Calculated properties

Cu$_{2}$CdSiS$_{4}$ in Pmn2$_{1}$, orthorhombic, uniaxial strain ε = -1.5% along [010] by r2SCAN -> low-frequency dielectric constant 9.2
Li$_{2}$MgGeTe$_{4}$ in I-4, tetragonal, (001) biaxial strain, ε = -1% by PBEsol -> low-frequency dielectric constant 9.3
CaMgC$_{3}$ in Pmn2$_{1}$, orthorhombic by r2SCAN+D3(BJ)-ATM -> low-frequency dielectric constant 11.9
Cs$_{2}$CaMgF$_{6}$ in Fm-3m, cubic by r2SCAN -> low-frequency dielectric constant 6.7
Li$_{2}$CdCl$_{2}$Br$_{2}$ in Cmmm, orthorhombic by r2SCAN -> low-frequency dielectric constant 27.1
K$_{2}$YBiTe$_{4}$ in P2/m, monoclinic by r2SCAN -> low-frequency dielectric constant 19.6
PbBi$_{2}$TiO$_{6}$ in R3, rhombohedral by r2SCAN -> low-frequency dielectric constant 48.3
NaScPb2O6 in R3, +1% biaxial strain in the (10-10) plane by PBEsol (remark: doubtful) -> low-frequency dielectric constant 16.6
SrSbBiO6 in P312, +3% uniaxial strain along [11-20] by r2SCAN -> low-frequency dielectric constant 10.1
Ag3LuBr6 in R3 by PBEsol -> low-frequency dielectric constant 11.2
Rb$_{3}$K$_{3}$TeS$_{2}$Se$_{3}$ in R3, rhombohedral by PBEsol (remark: doubtful) -> low-frequency dielectric constant 6.7
RbYTe$_{2}$ in P-3m1, trigonal by PBEsol -> low-frequency dielectric constant 13.3
CdB$_{2}$O$_{4}$ (cadmium metaborate) in Cccm, orthorhombic by r2SCAN -> low-frequency dielectric constant 10.2
MgZnCd$_{2}$Te$_{4}$ in Cm, monoclinic, (010) biaxial strain, ε = -1.5% by r2SCAN -> low-frequency dielectric constant 9.6
MgCN$_{2}$ (magnesium cyanamide) in P6$_{3}$/mmc, hexagonal, applied [1-100]–[0001] shear of +4.5% by PBEsol -> low-frequency dielectric constant 8.5
K2SCl4 in I4/mmm by PBEsol -> low-frequency dielectric constant 7.8
wolframite-type InVO4 in P2/c, -0.75% biaxial strain in the (100) plane by PBEsol -> low-frequency dielectric constant 33.9
SrAgTeCl in P4/nmm, tetragonal by PBEsol -> low-frequency dielectric constant 14.8
CsRbNa$_{2}$Cd$_{2}$O$_{4}$ in Cm, monoclinic by r2SCAN+D3(BJ) -> low-frequency dielectric constant 11.4
NaLiSc2Se4 in I-4 by PBEsol -> low-frequency dielectric constant 7.9
AlInSi$_{2}$O$_{7}$ in C2, monoclinic by PBEsol -> low-frequency dielectric constant 12.7
CdS in P42/mnm by r2SCAN+D4 -> low-frequency dielectric constant 8.4 [lab value: CdS (hexagonal, P63mc): static permittivity = 8.9 (single crystal)]
CsAlS$_{2}$ in Ama2, orthorhombic by r2SCAN -> low-frequency dielectric constant 7.3
BeZnTe$_{2}$ in I-42d, tetragonal by PBEsol -> low-frequency dielectric constant 10.1